When rock-salt titanium(III) nitride in Fm3̄m, cubic (compare: elements) is calculated with DFT-LDA, the calculated Kohn–Sham gap in the local-density approximation (LDA) is 0.00 eV. In the lab, TiN (Fm-3m) shows a band gap of 0 eV (rock-salt (B1), a metal, no gap).